Computed values

| Crystal | Space group | System | Theory | Result |
|---|---|---|---|---|
| Ti₂W₇ | #164 | +3.6% uniaxial strain along [1-100] | r2SCAN | lattice parameter a 4.590 Å; lattice parameter c 8.134 Å; calculated density 15.90 g/cc; average nearest-neighbor distance ⟨dNN⟩ 2.677 Å; minimum first-shell coordination distance d_min of Ti 2.709 Å; longest Ti–X distance (X = first-shell neighbor) 3.211 Å |
| monoclinic C₅Nb₆ | #12 | - | HSE06 | density of states within about 0.4 eV of the Fermi energy 0.290 states/eV per atom |
| Mo₇Ni₂Rh | #156 | - | PBEsol | calculated density 10.35 g/cc; average nearest-neighbor distance ⟨dNN⟩ 2.657 Å; lattice parameter a 2.712 Å; lattice parameter c 22.47 Å; Mo-site bond length averaged over the 12 nearest neighbours 2.747 Å |
| Pd₄Sc₃Zn₂ | #12 | - | r2SCAN | calculated band-gap energy 0.00 eV |